Computed values

Calculations on C_N at the Σ5 (210)[001] symmetrical tilt grain boundary in B1 TiN (one segregated atom for every 0.80 nm² of boundary) with DFT (r2SCAN) (remark: not checked against measurements) yield a minimum segregation energy over all sites, relative to a substitutional site in bulk TiN (negative if bound) of -0.07 eV.